Calculated properties

| formula | space group | case | functional | remark | result | experiment |
|---|---|---|---|---|---|---|
| monoclinic ordered Hf0.5Zr0.25Ti0.25N | P2/m | - | MACE-MPA-0 (machine-learned potential) | - | GH 135.9 GPa; polycrystalline Young's modulus (Hill) 348.0 GPa; Poisson's ratio νH in the Hill approximation 0.281; polycrystalline longitudinal sound velocity 6.652 km s⁻¹; vt (polycrystal) 3.673 km s⁻¹; Debye temperature from elastic constants 541.7 K | - |
| rhombohedral ordered MgSn0.5Si0.25Ge0.25O3 | R3 | - | PBE | - | CBM effective mass 0.34 mₑ | - |
| cubic KF (potassium fluoride) | Fm-3m | under uniaxial strain of +0.5% in the [111] direction | PBEsol | - | length of lattice vector a 5.313 angstrom; ρ 2.574 g/cm³; mean nearest-neighbour distance 2.656 angstrom; shortest center-to-vertex distance in the F coordination polyhedron 2.656 angstrom; longest F bond length in the first coordination shell 2.656 angstrom; mean lateral strain ε_lat -0.164 % | unstrained KF (NaCl structure, Fm-3m): density = 2.5 g/cm³; unstrained KF (sodium chloride structure, Fm-3m): a = 5.33 Å (298 K) |
| monoclinic AlNbO4 | C2/m | +0.5% uniaxial strain along [001] | PBEsol | doubtful | CBM effective mass 1.29 mₑ | - |
| NiSi2 | Fm-3m | +1.2% biaxial strain in the (001) plane | MACE-MPA-0 (machine-learned potential) | - | minimum optical phonon frequency ω_min at the Γ point (imaginary modes negative) 253.9 1/cm | - |
| trigonal Al2Sc3InN6 | P3m1 | - | PBEsol | - | hole effective mass mh* harmonically averaged over directions 0.623 mₑ | - |
| Mg5ZnO6 | C2/m | +3% shear strain between [001] and [010] | PBE | doubtful | hole effective mass mh* harmonically averaged over directions 1.726 mₑ | - |
| trigonal ordered Cd0.5Zn0.5S0.75Se0.25 | P3m1 | - | PBEsol | - | minimum optical phonon frequency ω_min at the Γ point (imaginary modes negative) 35.12 1/cm | - |
| orthorhombic LiNa5S6 | Amm2 | (001) in-plane biaxial strain of -2.25%, no out-of-plane cell relaxation | LDA | - | calculated minimum vertical band gap 1.546 eV | - |
| 1T-chromium diselenide | - | ε_biax = -1.5% in the (0001) plane | rev-vdW-DF2 | - | lattice strain perpendicular to the (0001) planes 1.610 % | - |
| cubic NbTiBaNaO6 | F-43m | - | PBEsol | - | mean atomic volume 12.4 A^3/atom | - |
| CdHgS2 | Cm | +1% uniaxial strain along [100], other dimensions held | AM05 | - | hole effective mass mh* harmonically averaged over directions 0.178 mₑ; E(ε) − E(0) 0.649 meV per atom; uniaxial stress (+ tensile, − compressive) 0.820 GPa | - |